Simulation summary

Pb7 Se4 Te3 (Cm), neutral selenium on the lead site (Se_{Pb}) (site 2 of 7), 42-atom cell, from the pure elements | MACE-MPA-0 (machine-learned potential) | formation energy: 1.93 eV
BaYAgSSe2 (Cmcm), neutral Y-on-Ag antisite, 36-atom cell, from the pure elements | r²SCAN | formation energy: -0.20 eV
Ti₂CF₂ MXene, neutral carbon vacancy (V_{C}), 35-atom cell, from the pure elements | PET-MAD-S 1.6 (machine-learned potential) (remark: doubtful: it includes the strain energy of another functional's geometry) | formation energy: 2.67 eV
Ga1 Hf2 N1 (P6₃/mmc), neutral gallium self-interstitial (Gaᵢ), 32-atom cell, from the pure elements | HSE (remark: doubtful: it includes the strain energy of another functional's geometry) | formation energy: 0.86 eV
Hf3 Sc1 Zn8 (P3m1), neutral carbon interstitial defect (Cᵢ), 36-atom cell, from the pure elements | N12 (remark: doubtful: it includes the strain energy of another functional's geometry) | formation energy: 1.14 eV
Ga3 Hf3 Ni1 Rh2 (P31m), neutral rhodium vacancy (V_{Rh}), 27-atom cell, from the pure elements | GGA-PBEsol | formation energy: 2.58 eV
Cr2 Ru1 (Fd-3m), neutral helium interstitial defect (Heᵢ), 24-atom cell, Ru-rich | GGA-PBEsol | formation energy: 5.03 eV
N1 O2 Sr1 Ta1 (Pm), neutral tantalum vacancy (V_{Ta}) (next to 3 N and 3 O), 30-atom cell, from the pure elements | r²SCAN | formation energy: 8.38 eV
Hg1 Mg1 Te4 Zn2 (P3m1), neutral zinc on the mercury site (Zn_{Hg}), 32-atom cell, from the pure elements | PET-OMat-S+D3(BJ) (machine-learned potential) | formation energy: -0.68 eV
IrPtGe2 (P21/m), neutral Ge vacancy (6-fold site), 32-atom cell, from the pure elements | GGA-PBEsol | formation energy: 3.07 eV
Ga1 Ir2 Mg2 (P4/mbm), neutral magnesium vacancy (V_{Mg}), 40-atom cell, from the pure elements | r²SCAN (remark: doubtful) | formation energy: 2.45 eV
As2 Cs2 Li1 Na3 (Pm), neutral lithium vacancy (V_{Li}), 32-atom cell, from the pure elements | r²SCAN | formation energy: 1.24 eV
Ag3 Al5 (P2/m), neutral silver on the aluminum site (Ag_{Al}) (next to 4 Ag and 8 Al), 32-atom cell, Ag-rich | GGA-PBEsol | formation energy: -0.14 eV
Se3 Si1 Y4 (I4/mmm), neutral silicon on the selenium site (Si_{Se}) (site 2 of 2), 32-atom cell, from the pure elements | HSE (remark: doubtful: it includes the strain energy of another functional's geometry) | formation energy: 1.83 eV
scheelite-type barium tungsten oxide (I4₁/a), neutral oxygen self-interstitial (Oᵢ), 24-atom cell, from the pure elements | GGA-PBEsol | formation energy: 1.03 eV
Al4 O11 Y4 (Pm), neutral aluminum self-interstitial (Alᵢ), 38-atom cell, from the pure elements | PET-OMat-S (machine-learned potential) | formation energy: 6.43 eV